DFT results

a-InGaZnO₄ (cooling rate 270 K/ps), O atom (neighbours Zn at 1.94 Å (which has 4 O), Zn at 1.94 Å (4 O), Zn at 2.02 Å (4 O), In at 2.22 Å (4 O); 2.97 Å from the defect) at an O vacancy (charge +1; the missing O was bonded to 1 In and 3 Zn; nearest metals In at 1.8 Å, Zn at 2.2 Å, Zn at 2.4 Å, Zn at 2.5 Å and Ga at 3.5 Å) by LAK on r2SCAN geometries (remark: not checked against measurements; a learned potential made the glass; it may ionize in a larger cell; this form is never the stable one in HSE06) → ¹⁷O isotropic hyperfine coupling constant -95.0 MHz, ¹⁷O hyperfine coupling Axx (smallest-magnitude principal value) -79.0 MHz, intermediate-magnitude principal value of the ¹⁷O hyperfine tensor -79.0 MHz, ¹⁷O hyperfine tensor eigenvalue of greatest magnitude -126 MHz